Calculated properties

With r2SCAN meta-GGA, we obtain for an interstitial Ti atom in amorphous hydrogenated silicon carbonitride, a-SiCN:H, containing 21 at.% H (0 charge state, average over supercells) (remark: not checked against measurements; the glass is a bond-switching model; a saddle is unconfirmed; the guest binds to a flaw of the glass in some cells; a lower path may be missing) a barrier to migrate 10 Å from its lowest site of 4.24 eV. Calculations on [Ru(C2O4)2(H2O)2]2- in aqueous media (octahedral, singlet, ligand bound by 4 carboxyl O; ligand, in any protonation state: oxalate) with B3LYP-D4/C-PCM with no outer waters yield a O-H bond length of the most positive H of 0.971 Å, a zero-point energy of 269.8 kJ/mol and a coordination number of Ru of 6. With HSE06 hybrid DFT, we obtain for a P vacancy near the Al2O3/In-terminated InP(001) interface (1.9 Å into the InP from interface 2, the lower cation-terminated (001) face of InP against Al2O3, at a site bonded to 4 In) (remark: one site in one model; one charge is only metastable; includes a wider rearrangement of the stack; this method missed its lab check; includes rebonding) a mass-weighted displacement ΔQ between the charge states (0/-3) of 27.6 amu^½ Å. With r2SCAN meta-GGA, we obtain for an O atom (bonded to 2 Ga and 1 Zn at 1.81 to 1.97 Å) in amorphous Ga-Zn oxide (Ga:Zn = 2:1) (defect-free, quenched sample 7) (remark: such values missed their lab check; a learned potential made the glass) a quadrupole coupling C_Q of ¹⁷O of 5.80 MHz and a field-gradient asymmetry η of 0.40. With harmonic transition-state theory on optB88-vdW//rev-vdW-DF2, we obtain for the reaction MoCp(NO)* → Mo(Cp)* + NO* on Mo(111) (remark: the same calculation in rev-vdW-DF2 missed its lab check on barriers; only an estimate, as no saddle converged) a log10 of the forward rate constant in s⁻¹ (200 °C) of 9.3, a log10 of the forward rate constant in s⁻¹ (300 °C) of 9.8 and a log10 of the forward rate constant in s⁻¹ (400 °C) of 10.1. Calculations on the reaction Al(dmap)(CH3)2* → Al(CH3)2* + dmap* on Al/Cu-terminated θ-CuAl2(101) (dmap: 1-dimethylamino-2-propoxide) with optB88-vdW//rev-vdW-DF2 (remark: the same calculation in rev-vdW-DF2 missed its lab check; DFT didn't follow the whole path) yield an activation barrier from the adsorbed reactant of 0.78 eV and an energy of the transition state relative to the gas-phase reactant of -0.82 eV. With HSE06 on r2SCAN geometries, we obtain for F-43m GaP with [Zn_Ga] = 1.5×10²¹ cm⁻³ (6.25% of Ga sites) (periodically doped with neutral impurities, r2SCAN cell parameters from before doping, excluding SOC) (remark: not checked against measurements) a number of free holes per dopant of 1 and a calculated band gap of the undoped host of 2.263 eV. Calculations on the reaction GeH3CH3(g) → GeH2CH3* + H* (dissociative adsorption) at the two atoms of one dimer (bare Ge and bare Ge) on clean Ge(001)-2x1 (2.56 nm² supercell) with RPBE//r2SCAN+rVV10 (remark: not checked against measurements) yield an adsorption energy before reaction (negative if bound) of 0.16 eV and a reaction energy (from the separated reactants to the product) of -0.93 eV. Calculations on a Cl atom (in Cl4Si2; bonded to Si) of reacted Si2Cl6 (split into Cl4Si2 (on N and Si) and 2 × Cl (on Si)) on clean (0001) surface of β-Si3N4 (adsorption density 0.67 nm⁻²) with PBEsol ΔSCF on r2SCAN+rVV10 geometries (remark: not checked against measurements; the surface is metastable, as it has a lower form; other products may be lower) yield a core-level Cl 2p3/2 binding-energy shift (relative to Cl bonded to Si in gaseous Si2Cl6) of -0.80 eV. Calculations on an O atom (of a hydroxyl; neighbours Zn at 2.06 Å (which has 5 O), Zn at 2.07 Å (4 O), Zn at 2.10 Å (3 O); H at 0.970 Å; 0.97 Å from the defect) at interstitial H (charge -1; as a hydroxyl; nearest metals Zn at 2.3 Å, Zn at 2.3 Å, Zn at 2.4 Å, Zn at 2.4 Å and Zn at 2.5 Å) in gallium zinc oxide (amorphous, 1 Ga per 5 Zn) with r2SCAN meta-GGA (remark: such values missed their lab check; a learned potential made the glass; it may ionize in a larger cell; metals trap two of the electrons, and in HSE06 such forms are almost never as stable as charge +1; includes a lasting rearrangement of the glass) yield a quadrupole coupling C_Q of ¹⁷O of -5.29 MHz and a field-gradient asymmetry η of 0.64. With HSE06 ΔSCF on r2SCAN geometries, we obtain for the O atom (of those within 4 Å) whose 1s level changes most at an O vacancy (charge +2) in non-crystalline In–Ga–Zn oxide with [In]:[Ga]:[Zn] = 2:1:2 (remark: not checked against measurements; a learned potential made the glass; without the cell's charged background, about 0.2 eV higher per unit of positive charge; some sites include a lasting rearrangement of the glass) a core-level O 1s binding-energy shift (relative to its element's mean in the defect-free film, mean over 31 sites) of 0.39 eV, a core-level O 1s binding-energy shift (relative to its element's mean in the defect-free film, lowest of 31 sites) of -0.76 eV, a core-level O 1s binding-energy shift (relative to its element's mean in the defect-free film, highest of 31 sites) of 1.15 eV, a core-level O 1s binding-energy shift (relative to its element's mean in the defect-free film, mean over the 3 sites where it's bonded to 2 In and 1 Ga) of 0.46 eV, a core-level O 1s binding-energy shift (relative to its element's mean in the defect-free film, mean over the 5 sites where it's bonded to 2 In, 1 Ga and 1 Zn) of 0.57 eV and a core-level O 1s binding-energy shift (relative to its element's mean in the defect-free film, mean over the 3 sites where it's bonded to 2 In and 2 Zn) of -0.06 eV. With DFT (PBEsol), we obtain for the Fe adatom on single-layer 1T-HfS2 (remark: the same calculation in r2SCAN+rVV10 missed its lab check on metal adatoms) an adsorption energy from the free atom (negative if bound) of -4.674 eV. Calculations on water attack on cluster-modeled SnO2 (Sn(OH)3-OSn(OH)3) with Sn-O bond rupture in aqueous solution (neat H₂O, hydrolytic route, 6 added explicit H₂O) with ωB97M-V/C-PCM//B3LYP-D4 (remark: this method missed its lab check; a structure keeps a stray imaginary mode; includes the metal's uptake of water; the metal may hold too few waters; forms with a further bridge, which can be much lower, were left out) yield a Gibbs energy of the reactant complex relative to the separated reactants (25 °C) of -130.1 kJ/mol. With optB88-vdW on rev-vdW-DF2 geometries, we obtain for an ordered monolayer of the silanetriol C6H8O3Si (O-H* + R-Si(OH)3 → O-Si(OH)2R* + H2O, R = phenyl) on α-quartz SiO2(10-10) with 7.6 vicinal silanols per nm² (3.82 molecules per nm², 2 per cell) (remark: not checked against measurements; the silanes aren't cross-linked) a reaction energy per molecule (from the uncoated surface and the gas, negative if favourable) of -0.93 eV. Calculations on near-interfacial V_O defect with one H atom added, a-HfO2 on a-SiO2 (2.0 Å into the a-HfO2 from interface 1) with HSE06 hybrid DFT (remark: one site in one model) yield a net spin moment (charge state 0) of 1 μB, a length of the H atom's shortest bond, to Hf (charge state 0) of 2.089 Å, an intrinsic atomic orbital (IAO) charge of the H atom (charge state 0) of -0.30 e and a largest Hirshfeld spin of one atom, on Hf (charge state 0) of 0.38 μB. Calculations on La on Zr's site next to W on Hf's site in HfZrO4 (Pc) (polar orthorhombic phase, Hf and Zr in alternate (001) planes, charge 0, spin 1/2, about C1 symmetry, nucleus: Zr with 7 O at 2.03 to 2.26 Å, 3.46 Å from the atom with the most spin) with DD-PBE0 on HSE06 geometries (remark: hardly checked against measurements for such a metal; the isotropic part lacks core polarization) yield an axial ⁹¹Zr hyperfine coupling b (A∥ = a + 2b) of -0.67 MHz. With TASK on r2SCAN geometries, we obtain for F-43m BP with [Be_B] = 2.7×10²¹ cm⁻³ (6.25% of B sites) (periodically doped with neutral impurities, r2SCAN cell parameters from before doping, excluding SOC) (remark: not checked against measurements) a Fermi level below the valence band edge (undoped host with as many holes in rigid bands) of 0.623 eV and a density of states at the Fermi level (undoped host with as many holes in rigid bands) of 7e+21 per eV per cm³. With HSE06 ΔSCF on r2SCAN+rVV10 geometries, we obtain for a surface Zn atom (bonded to O and 2 F, and to Cl of the adsorbate; 0.1 Å below the adsorbate-free surface's top heavy atom) beside reacted TaCl5 (split into Cl4Ta (on F, O and Zn) and Cl (on Zn)) on wurtzite ZnO(10-10) face after fluorination to 11.9 F atoms per nm² (adsorption density 0.75 nm⁻²) (remark: its lab check passed, but had no case like this; the surface is metastable, as it has a lower form; its calibration, in a metal, may not carry over; other products may be lower) a core-level Zn 2p3/2 binding energy (from the vacuum level of the adsorbate-free surface, calibrated to one measured line) of 1029.35 eV. With LAK on r2SCAN geometries, we obtain for an O atom (bonded to 3 In; 3.48 Å from the defect) at an O vacancy holding one H (charge -1; as H on metal; the missing O was bonded to 2 In and 1 Ga; nearest metals Ga at 1.9 Å, In at 2.2 Å, In at 2.3 Å, In at 3.0 Å and In at 3.6 Å) in indium gallium oxide (amorphous, 2 In per 1 Ga) (remark: such values missed their lab check; a learned potential made the glass; it may ionize in a larger cell; metals trap two of the electrons, and in HSE06 such forms are almost never as stable as charge +1; includes a lasting rearrangement of the glass) a quadrupole coupling C_Q of ¹⁷O of 3.53 MHz. Calculations on a lone Mn adatom on stepped Os(0001) at the B step (triangular microfacet) with r2SCAN+rVV10 yield an energy at the step's foot relative to the terrace of -0.461 eV. Calculations on Al-doped InAs (F-43m, 2.8×10²⁰ cm⁻³, 1.56% of In sites substituted) (neutral dopant superlattice, r2SCAN+rVV10 cell parameters of the undoped host) with r2SCAN meta-GGA (remark: not checked against measurements) yield a mean linear lattice strain if the cell were freed of -0.115 %, a linear lattice strain per dopant density of -4.14 Å³ and a calculated change in the band gap from the dopants' lattice strain alone of 0.019 eV. With RPBE, we obtain for diffusion of the pair of substitutional S and a vacancy on Si sites in bulk fluorite NiSi2 (remark: not checked against measurements) a migration barrier of 1.36 eV. Calculations on N on O's site near the interface of SiO2 on Si(001) (0.3 Å into the Si from interface 2, at a site bonded to 2 Si, Fermi level at the VBM of Si, against N2 molecules and O2 molecules) with HISS (remark: one site in one model; not checked against measurements) yield a formation energy (charge 0) of 4.54 eV and a formation energy (charge -1) of 5.00 eV. With r2SCAN meta-GGA, we obtain for the perfect 0° (screw) dislocation in AlAs (F-43m) (Burgers vector 1/2⟨110⟩, line along ⟨110⟩, core structure: shuffle set, in the middle of a six-membered ring, dipole array with cores 20 Å apart) (remark: not checked against measurements) a core energy (core radius b) of 0.445 eV/Å, a line energy (core and elastic parts) of 0.812 eV/Å, a prelogarithmic elastic factor of 0.336 eV/Å and an excess volume per unit length of 0.5 Å³/Å. With rev-vdW-DF2, we obtain for an adlayer of CuCp on Al/Cu-terminated η2-CuAl(001) (axes b < c < a) (supercell area of 1.48 nm²) a work function (0.7 per nm²) of 3.88 eV, a mean Bader charge per adsorbate (0.7 per nm²) of -0.55 e, a work function (1.4 per nm²) of 4.00 eV, a mean Bader charge per adsorbate (1.4 per nm²) of -0.99 e, a work function (2.0 per nm²) of 3.84 eV and a mean Bader charge per adsorbate (2.0 per nm²) of -0.56 e. With r2SCAN meta-GGA, we obtain for a Ga atom (bonded to 5 O; 3.82 Å from the defect) at an O vacancy with one H 3.7 Å away (charge -1; as H on metal; the missing O was bonded to 1 In and 2 Ga; the metals nearest to the vacant site are In at 1.5 Å, In at 2.0 Å, In at 2.4 Å, In at 3.3 Å and Ga at 3.3 Å) in indium gallium oxide (amorphous, 1 In per 1 Ga) (remark: not checked against measurements; a learned potential made the glass; it may ionize in a larger cell; metals trap two of the electrons, and in HSE06 such forms are almost never as stable as charge +1; without the cell's charged background, about 0.2 eV higher per unit of positive charge; with the core hole its sign may differ) an initial-state Ga 1s binding-energy shift (relative to its element's mean in the defect-free film) of 0.46 eV and an initial-state Ga 1s binding-energy shift (relative to the same atom without the defect) of 0.03 eV. With PW6B95-D3(BJ)//ωB97X-D3(BJ), we obtain for the product complex of the gas-phase ligand exchange W(CH3)3F3 + Al(CH3)3 → W(CH3)4F2 + Al(CH3)2F (singlet) (remark: not checked against measurements) an enthalpy at 298 K relative to the separated reactants of -164.1 kJ/mol. Calculations on a free-standing 0.76 nm thick (111) film of CoSi (P213) (12 atomic layers, unlike faces with the top one Co-terminated and cut 0.71 Å above the next Si layer, with 3 Cl atoms/nm² adsorbed in an ordered layer on the top face, 300 K, current along [10-1]) with r2SCAN meta-GGA (remark: not checked against measurements; magnetic here, unlike the bulk, perhaps spuriously; functionals differ widely on its moments) yield a ballistic conductance per width (Fermi level shifted by -0.2 eV) of 1.54 G₀/nm, a ballistic conductance per width (Fermi level shifted by -0.1 eV) of 1.41 G₀/nm, a ballistic conductance per width (Fermi level shifted by +0.1 eV) of 1.71 G₀/nm and a ballistic conductance per width (Fermi level shifted by +0.2 eV) of 2.49 G₀/nm. Calculations on rock salt Al0.67Sc0.33N with Zn on 2.08% of the cation sites and Ti on 2.08% of the cation sites (stress-free, one quasi-random Al30Sc16TiZnN48 cell) with r2SCAN+rVV10 yield a volume per cation site of 18.82 Å³. Calculations on TS2 for F⁻-mediated Si–N bond cleavage of Si(NH2)3–NH2 in water, a cluster model of Si₃N₄ (6 further explicit waters, etchant at 1 mol/L, associative path; at this point: H transfer) with ωB97M-V/SMD//B3LYP-D4 yield a Si-N Wiberg bond order (bond to the leaving group) of 0.54, an intrinsic atomic orbital charge on the central Si of 1.76 e and an intrinsic atomic orbital charge on the leaving N of -0.92 e. Calculations on the recoil ejection of F from the surface of aminated monoclinic HfO2(001), with 3.8 bridging NH2 and 3.8 bridging OH per nm², then modified (added HF: 5.7 per nm²) (1.06 nm² slab at 0 K, F launched at 8.616 eV along the outward normal from 2.32 Å below the top atom, 1 bond to substrate Hf, single run) with r2SCAN molecular dynamics (remark: the fragment may still share charge with the slab where its flight was stopped) yield a magnetic moment within the F's atomic spheres (at 47.23 fs) of 0.00 μB, a magnetic moment within the F's atomic spheres (at 54.31 fs) of 0.00 μB, a magnetic moment within the F's atomic spheres (at 63.16 fs) of 0.11 μB, a magnetic moment within the F's atomic spheres (at 70.66 fs) of 0.15 μB and a magnetic moment within the F's atomic spheres (at 79.66 fs) of 0.20 μB. Calculations on an O atom (bonded to 1 Ga and 2 Zn at 1.83 to 1.96 Å) (the higher in coupling of 2 such) in non-crystalline In–Ga–Zn oxide with [In]:[Ga]:[Zn] = 1:1:4 (pristine, quenched model 5) with HSE06 on r2SCAN geometries (remark: such values missed their lab check; a learned potential made the glass) yield a quadrupole coupling C_Q of ¹⁷O of 5.32 MHz.